β-silicon carbide, Si-site Mn, 3C polytype, charge +1, spin 1, about Td symmetry, nucleus: Si with 4 C at 1.88 to 1.91 Å, 3.1 Å from the atom with the most spin, mean of 12 alike
functional: DD-PBE0 on HSE06 geometries
remark: may be spin-contaminated; the isotropic part lacks core polarization
isotropic ²⁹Si hyperfine coupling a: -14.0 MHz
axial ²⁹Si hyperfine coupling b (A∥ = a + 2b): -1.20 MHz